formula & symmetry & case & functional & remark & result \\
\hline
elementary step HCOOH* → COOH* + H* on Br-covered Mo(110) with 5.3 preadsorbed Br atoms per nm² & - & 1.12 nm² of surface per periodic cell & optB88-vdW//rev-vdW-DF2 & the same calculation in rev-vdW-DF2 missed its lab check on clean surfaces' barriers; the barrier may be too high, as the path starts above the reactants' lowest state; the layer rearranges into a higher form than its reference, and a lower one may exist & difference in gas-referenced transition-state energy between the covered and clean surfaces (covered − clean) 0.63 eV \\
tungsten (W) & Im-3m, cubic & isolated 1.35 nm thick (110) slab, conduction along [1-1-1] at 300 K, 6 atomic planes thick & PBEsol on rescaled r²SCAN geometries & not checked against measurements & Sharvin conductance per unit width with EF shifted by -0.2 eV 19.7 G₀/nm; Sharvin conductance per unit width with EF shifted by -0.1 eV 19.4 G₀/nm; Sharvin conductance per unit width with EF shifted by +0.1 eV 21.5 G₀/nm; Sharvin conductance per unit width with EF shifted by +0.2 eV 23.0 G₀/nm \\
monoclinic gallium oxide & - & Na replacing Ga, ground-state configuration in each charge state & HSE06 & the supercell may bias an open shell's anisotropy; not checked against measurements & ε(0/-1) − E_VBM at ΔV/V = -1.5% (hydrostatic) 1.366 eV; ε(0/-1) − E_VBM at ΔV/V = +1.5% (hydrostatic) 1.343 eV; CTL (0/-1) referenced to the valence band edge, +2% in-plane biaxial strain on (001) 1.174 eV; ε(0/-1) − E_VBM under [100] uniaxial stress at +1% strain 1.283 eV \\
O interstitial at the Σ5 (210)/[001] symmetric tilt GB in Cu3Au-type Al3Sc & - & solute coverage of one atom per 1.12 nm² & PBEsol & not checked against measurements & Rice-Wang change in cleavage work per impurity atom (negative when embrittling), impurity at its minimum-energy site on either cleaved surface -0.80 eV \\